Calculated properties

formula & symmetry & case & theory & result \\
\hline
triclinic FrBrCl₃ & No. 1 & - & r2SCANh & calculated maximum bandgap in the neighbourhood of the Fermi energy 3.466 eV; calculated E_gap (HOMO-LUMO) 3.466 eV \\
monoclinic lutetium pyrogermanate & No. 12 & (110) surface plane, film 16.1 angstroms in thickness & HSE06 & calculated smallest valence-to-conduction band gap at the same k-point 5.315 eV \\